Formula & Symmetry & Case & Theory & Remark & Result \\
\hline
NH3 on (2×1) Si0.5Ge0.5(100) with the dimer dangling bonds saturated by hydrogen, one H per dimer atom & - & molecular adsorption, coverage 0.82 nm⁻² & rev-vdW-DF2//r2SCAN+rVV10 & not checked against measurements; one random arrangement of the alloy & ΔE_ads (negative means binding) -0.25 eV \\
unsupported 4-cation-layer slab model of the (11-20) surface of α-Ga2O3 (corundum, R-3c) & - & indexed with a = 5.0 Å, b = 5.0 Å, c = 13.4 Å, no adsorbates & one-shot HSE06 on r2SCAN+rVV10 orbitals and geometries & not checked against measurements & energy of the crystal that it was cut from relative to the bulk β (C2/m) phase 72.4 meV per cation \\
SiMe3(OMe) adsorbed on TiN(111), with a full layer of O in the places of the next N & - & molecular adsorption, coverage 1.08 nm⁻² & vdW-DF2 & not checked against measurements; an idealized termination; a bond of the surface opens & ΔE_ads (negative means binding) -1.35 eV \\
α-quartz SiO2 & - & Si vacancy defect adjacent to a H interstitial (Vac(Si)–H(i)), charge -1, C1 symmetry, local vibrational mode: the 3rd highest of 3, mainly a stretch of O-O, in a phonon gap & PBEsol at r2SCAN's lattice & its lab check passed, but had no case like this; may depend on the cell's size and k-points & ν_harm 964 cm⁻¹ \\
β-Si3N4(0001) with a mixed termination of 6.0 NH2 nm⁻² and 6.0 NH nm⁻² & - & etch step (*N)SnF3 + HF(g) + H2O(g) → *NH + H2O(g) + SnF4(g) (HF breaking the last Sn-N back bond, with H2O as the proton's relay; once the site has reacted with 2 HF; Sn in place of the reacting Si atom; the site also has a dative bond to *NH; the site also has a dative bond to *NH2), periodic slab with a lateral area of 1.50 nm² & RPBE//r2SCAN+rVV10 & r2SCAN+rVV10 missed its lab check on barriers; a higher saddle may lie on the way; the saddle covers only part of the step & reaction barrier measured from the adsorbed initial state 1.69 eV; transition state energy ETS referenced to the free reactants 0.96 eV; E(TS) − E(adsorbed products) 2.35 eV; overall Ea (max. rise from any state to a later one, incl. desorption) 1.69 eV \\
Cl occupying the oxygen site in amorphous 2:1:2 In-Ga-Zn oxide & - & where the host O had one 1.98 Å bond to Zn and two bonds to In of 2.08 and 2.09 Å & DD-PBE0 & a learned potential made the glass; not checked against measurements; one site in one model & energy change on filling the oxygen vacancy from ½Cl2 (charge 0 before and +1 after, Fermi level at the conduction band edge, negative if favourable) -1.62 eV; energy change on filling the oxygen vacancy from ½Cl2 (charge +2 before and +1 after, Fermi level at the conduction band edge, negative if favourable) -2.15 eV \\
clean (001) surface of germanium with 2×1 periodicity & - & reaction BH3(g) → BH2* + H* (dissociative adsorption; BH2 goes to the B atom and H to the Ge atom) at the two atoms of one dimer (bare Ge and bare B), 2.56 nm² slab cell & r2SCAN+rVV10 & the saddle covers only a later part of the step & ZPE(TS) − ZPE(adsorbed state) -0.08 eV; change in the transition-state energy on including ZPE, versus separated reactants 0.05 eV \\
diamond cubic Si & Fd-3m & As on Si's site next to interstitial N, charge 0, atom: N with 3 Si at 1.71 to 1.80 Å, part of the defect & HSE06 ΔSCF on r2SCAN geometries & such values missed their lab check; one k-point can split like atoms by about 0.3 eV & N 1s BE shift referenced to the nitrogen-on-silicon defect with charge -1 -0.65 eV \\
fourth transition state in the aqueous cleavage of the Si-O bond of Si(OSiH3)2F-OSiH3 (a cluster model of SiO2) by F⁻ & - & 3 further explicit waters, etchant at 1 mol/L, associative path; at this point: Si-O breaks & B3LYP-D4/C-PCM & - & d(Si–O) for the bond to the leaving group 2.284 angstrom; magnitude of the imaginary vibrational frequency 59 cm⁻¹ \\
the gas-phase ion-pair formation e⁻ + Hf(OMe)4(NHMe2) → Hf(OMe)4⁻ + HNMe2⁺ + e⁻ & - & - & PBE0-D3(BJ)//ωB97X-D3(BJ) & not checked against measurements & reaction threshold energy from thermochemistry at 0 K 9.45 eV \\
Al & Fm-3m & substitutional Nb (NbAl) & r2SCAN + defect scattering theory & - & residual resistivity increase per at.% of defects, dilute limit 7.85 μΩ cm per at.% \\
one added water molecule (whole or as two hydroxyls) in amorphous In-Zn oxide (In:Zn = 1:2) & - & at a site beside a void where it rests at charge 0 as two hydroxyls, with O bonded to Zn at 2.07 Å, Zn at 2.09 Å, In at 2.19 Å, and O bonded to Zn at 2.17 Å, In at 2.20 Å, Zn at 2.21 Å & DD-PBE0 & a learned potential made the glass; not checked against measurements, and a related check on crystals missed; one site in one model & reaction energy for dissociation of the molecule into two hydroxyls -0.64 eV \\
oxygen-deficient monoclinic HfO2 (P21/c) with Al at a cation fraction of 12.5%, compensating vacancies at 3.12% of the oxygen positions and plane-by-plane dopant filling of contiguous cation planes normal to the polar cell's b axis & - & Hf28Al4O62 cell at its equilibrium lattice parameters & r2SCAN+rVV10 & - & mean strain-clamped static permittivity, electronic plus ionic 16.5; smallest principal value of εr^S (static) 14.2; middle principal static relative permittivity at fixed strain 16.9; largest principal static relative permittivity ε^S 18.3 \\
zirconium–tin neutral-atom pair in isolation & - & lowest-lying state found, central collision (b = 0), energy in the centre-of-mass frame & scalar-relativistic ωB97M-V & not checked against measurements & distance of closest approach at 1 eV 2.107 angstrom; distance of closest approach at 3 eV 1.991 angstrom; distance of closest approach at 10 eV 1.779 angstrom; distance of closest approach at 30 eV 1.520 angstrom; distance of closest approach at 100 eV 1.212 angstrom; distance of closest approach at 300 eV 0.943 angstrom \\
gas-phase reaction MoCl5 + Si(NH2)(OSiH3)3 → Mo(NH2)Cl4 + SiCl(OSiH3)3 & - & second reactant: a molecular model of an amino group on oxide; surface modeled: silicon oxynitride & ωB97M-V//ωB97X-D3(BJ) & not checked against measurements & doublet TS enthalpy relative to isolated reactants (T = 298 K) -0.9 kJ mol⁻¹ \\
an isolated pair of neutral Mn and Ir atoms & - & lowest electronic state found, spin-unrestricted & scalar-relativistic ωB97M-V & unlike r2SCAN's & difference between the numbers of majority- and minority-spin electrons at 1.1 Å 2 \\
a parallel bilayer of SnS2 on GaSe in AbbA AbC stacking & - & sites lettered from the bottom, anions in capitals, strained to a common lattice & LDA & not checked against measurements & relative energy (AbbA BcA stacking taken as zero) 70.61 meV per unit cell; spacing of the atomic planes bounding the van der Waals gap 3.721 angstrom; electrostatic potential offset between vacuum plateaus (top minus bottom) -39.9 mV \\
Al7BN8 & Cm & Y on Al's site, an ordered alloy, on the 4b site with 4 N neighbours at a mean 1.90 Å, in the growth that favours it most, with chemical potentials relative to the elements of -1.6 eV for Y and -0.94 eV for Al & r2SCAN with HSE06 band edges & the host itself is unstable; the chemical potentials are unsure; not converged with the cell's size; not checked against measurements & charge-state +3 formation energy (EF at the VB maximum) -0.99 eV; charge-state +2 formation energy (EF at the VB maximum) -0.34 eV; charge-state +1 formation energy (EF at the VB maximum) 0.91 eV; charge-state 0 formation energy (EF at the VB maximum) 2.11 eV; charge-state -1 formation energy (EF at the VB maximum) 6.68 eV; charge-state -2 formation energy (EF at the VB maximum) 11.32 eV \\
Si2N2O in the amorphous state & - & reaction Si-N + H2O → Si-OH + H-N of one molecule with one Si-N bond, one site picked for a low product, d(Si–N) = 1.87 Å, CN(attacked Si) = 1 O + 3 N, CN(leaving N) = 3 Si, ∠Si–N–Si = 89° and 153° to this bond & r2SCAN on r2SCAN+rVV10 geometries & the same calculation in r2SCAN+rVV10 missed its lab check on reaction energies; a learned potential made the glass & overall reaction energy from the free gas molecule and guest-free glass to the product (negative if downhill) -1.75 eV \\
the gas-phase dissociative ionization e⁻ + BCl(NEtMe) → BCl⁺ + NEtMe + 2 e⁻ & - & - & CCSD(T)//ωB97X-D3(BJ) & not checked against measurements & reaction threshold energy from thermochemistry at 0 K 13.54 eV \\
gas-phase electron-impact dissociative ionization e + NO2 → NO⁺ + O + 2e & - & - & r2SCAN-D4//ωB97X-D3(BJ) & not checked against measurements & reaction threshold energy from thermochemistry at 0 K 13.20 eV \\
H3PO4-induced splitting of Si(OH)2F-OSiH3 (SiO2 model cluster) at its Si–O bond under aqueous conditions & - & associative attack at 1 molar etchant, with 3 more water molecules included explicitly & ωB97M-V/SMD//B3LYP-D4 & this method missed its lab check & Gibbs energy of activation at 25 °C taken as the largest increase from the reactants or any preceding minimum 70.2 kJ mol⁻¹; log10 of the Eyring rate constant per bond (s⁻¹) at 25 °C and 1 M etchant 0.5; per-bond log_10(k_TST/L mol⁻¹ s⁻¹) at 25 °C in the dilute limit 0.5 \\
Pt & Fm-3m & unsupported (111) film with a thickness of 4.98 nm, made, thickness 22 ML, temperature 300 K, current direction [10-1], resolved by atomic-sphere weights & PBEsol & - & ballistic conductance projected onto layer 7 from the top, normalized to the total 4.5 %; ballistic conductance projected onto layer 8 from the top, normalized to the total 4.6 %; ballistic conductance projected onto layer 9 from the top, normalized to the total 4.5 %; ballistic conductance projected onto layer 10 from the top, normalized to the total 4.6 %; ballistic conductance projected onto layer 11 from the top, normalized to the total 4.6 % \\
α-Al2O3 & R-3c & Al-site Ru (RuAl), defect charge of -1 & r²SCAN & such values missed their lab check & average initial-state O 1s core-level shift (CLS, binding-energy scale) from pristine bulk for 3 atoms in the shell 2.1 Å from the defect center, lower in value of the shell's 2 environments -0.75 eV; O 1s BE(defective) − BE(pristine), initial state only, 3-atom mean for the higher-valued of 2 kinds of site at 2.1 Å from the defect centre -0.41 eV; initial-state O 1s core-level binding-energy shift relative to the perfect crystal, averaged over 3 atoms 3.3 Å from the defect center -0.38 eV \\
gaseous InCl(OiPr) & - & name: chloro(isopropoxo)indium & ωB97X-D3(BJ) & - & In–Cl distance 2.347 angstrom; In–O distance 2.003 angstrom; Cl–In–O angle 113 deg \\
AlOs & Pm-3m & V_Os–C complex, C coordinated by 2 Al and 3 Os & r2SCAN+rVV10 on rescaled r2SCAN geometries & not checked against measurements & interstitial C–vacancy binding energy without zero-point correction (positive = attractive) 0.25 eV; energy released when the vacancy captures an interstitial C atom (positive if exothermic, with r²SCAN zero-point correction) 0.24 eV \\
rutile GeO2 & P42/mnm & N on O's site, charge +2, spin 1/2, about C1 symmetry, nucleus: O with 1 N at 1.41 Å and 3 Ge at 1.98 to 2.18 Å, 1.41 Å from the atom with the most spin & HSE06 & this charge is never the stable one & ¹⁷O A-tensor eigenvalue of smallest magnitude 3.12 MHz; principal component of A(¹⁷O) with the second-largest magnitude 7.52 MHz; oxygen-17 hyperfine interaction tensor eigenvalue farthest from zero -34.7 MHz; core correction A1c to the ¹⁷O Fermi-contact hyperfine coupling 6.95 MHz \\
amorphous InGaZnO4 generated with a cooling rate of 270 K/ps & - & In atom (bonded to 6 O at 2.13 to 2.35 Å), pristine structure from quench run 5 & r²SCAN & such values missed their lab check, which had only other elements; a learned potential made the glass; the sign means little, as η is near 1 & nuclear quadrupole interaction constant C_Q(¹¹⁵In) -94 MHz; asymmetry ηQ of the quadrupole coupling tensor 0.99 \\
HF2⁻ attack on a Ge(SiH3)2(OH)-SiH3 cluster representing SiGe with Ge–Si bond rupture in aqueous medium & - & 3 additional explicit water molecules, 1 M etchant, direct pathway without adduct formation & LC-ωPBE-D3(BJ)/SMD//B3LYP-D4 & this method missed its lab check; the change with temperature is unreliable; a structure keeps a stray imaginary mode; ωB97M-V's barriers for Ge and SiGe are far above those from measured etch rates & log10 of the Eyring rate constant per bond (s⁻¹) at 80 °C and 1 M etchant -12.8 \\
a free-standing (011) film of 8 cation layers cut from monoclinic (P21/c) ZrO2 & - & with 1 H2O taken up on each face per 38 Å² cell & r2SCAN+rVV10 & not checked against measurements & layer-resolved ECoN averaged over both slab faces, cation layer 1 from the surface 5.8; layer-resolved ECoN averaged over both slab faces, cation layer 2 from the surface 6.6; layer-resolved ECoN averaged over both slab faces, cation layer 3 from the surface 6.8; layer-resolved ECoN averaged over both slab faces, cation layer 4 from the surface 6.7 \\
the second transition state in the aqueous cleavage of the Ge-O bond of GeF3-OGe(OH)3 (a cluster model of GeO2) by F⁻ & - & 3 further explicit waters, etchant at 1 mol/L, associative path; at this point: Ge-O forms & ωB97M-V/SMD//B3LYP-D4 & - & Wiberg bond order (WBO) of the germanium–oxygen bond to the leaving group 0.70; IAO charge on the central Ge atom 1.89 e; intrinsic atomic orbital (IAO) charge of the departing oxygen -0.93 e; Wiberg bond order of the Ge–O bond being formed 0.06 \\
the gas-phase dissociative electron attachment e⁻ + Me2CO → CH3CO⁻ + CH3 & - & parent molecule: acetone & B2GP-PLYP-D3(BJ)//ωB97X-D3(BJ) & not checked against measurements & reaction threshold energy from thermochemistry at 0 K 3.17 eV \\